{"compound": "gaseous PN", "system": "name: phosphorus mononitride", "method": "binary-encounter-Bethe (BEB) theory on G0W0 levels//ωB97X-D3(BJ)", "remark": "not checked against measurements", "electron-impact TICS at 200 eV [Å²]": 3.76, "electron-impact TICS at 500 eV [Å²]": 2.18, "electron-impact TICS at 1000 eV [Å²]": 1.31}
{"compound": "gaseous SiHF2Cl", "system": "name: chlorodifluorosilane", "method": "binary-encounter-Bethe (BEB) theory on G0W0 levels//ωB97X-D3(BJ)", "remark": "not checked against measurements", "electron-impact TICS at 200 eV [Å²]": 6.70, "electron-impact TICS at 500 eV [Å²]": 4.15, "electron-impact TICS at 1000 eV [Å²]": 2.57}
{"compound": "gaseous HOF", "system": "name: hypofluorous acid", "method": "binary-encounter-Bethe (BEB) theory on G0W0 levels//ωB97X-D3(BJ)", "remark": "not checked against measurements", "electron-impact TICS at 200 eV [Å²]": 3.01, "electron-impact TICS at 500 eV [Å²]": 1.98, "electron-impact TICS at 1000 eV [Å²]": 1.26}
{"compound": "gaseous Si2F6", "system": "name: hexafluorodisilane", "method": "binary-encounter-Bethe (BEB) theory on G0W0 levels//ωB97X-D3(BJ)", "remark": "not checked against measurements", "electron-impact TICS at 200 eV [Å²]": 10.0, "electron-impact TICS at 500 eV [Å²]": 6.63, "electron-impact TICS at 1000 eV [Å²]": 4.23}
{"compound": "gaseous SbF3", "system": "name: antimony trifluoride", "method": "binary-encounter-Bethe (BEB) theory on G0W0 levels//ωB97X-D3(BJ)", "remark": "not checked against measurements", "electron-impact TICS at 200 eV [Å²]": 6.24, "electron-impact TICS at 500 eV [Å²]": 4.03, "electron-impact TICS at 1000 eV [Å²]": 2.54}
{"compound": "gaseous BF2Cl", "system": "name: chlorodifluoroborane", "method": "binary-encounter-Bethe (BEB) theory on G0W0 levels//ωB97X-D3(BJ)", "remark": "not checked against measurements", "electron-impact TICS at 200 eV [Å²]": 5.72, "electron-impact TICS at 500 eV [Å²]": 3.60, "electron-impact TICS at 1000 eV [Å²]": 2.25}
{"compound": "gaseous BF3(thf)", "system": "name: trifluoro(tetrahydrofuran)boron", "method": "binary-encounter-Bethe (BEB) theory on G0W0 levels//ωB97X-D3(BJ)", "remark": "not checked against measurements", "electron-impact TICS at 200 eV [Å²]": 14.0, "electron-impact TICS at 500 eV [Å²]": 8.79, "electron-impact TICS at 1000 eV [Å²]": 5.48}
{"compound": "gaseous CH2FCH2F", "system": "name: 1,2-difluoroethane", "method": "binary-encounter-Bethe (BEB) theory on G0W0 levels//ωB97X-D3(BJ)", "remark": "not checked against measurements", "electron-impact TICS at 200 eV [Å²]": 6.40, "electron-impact TICS at 500 eV [Å²]": 4.07, "electron-impact TICS at 1000 eV [Å²]": 2.55}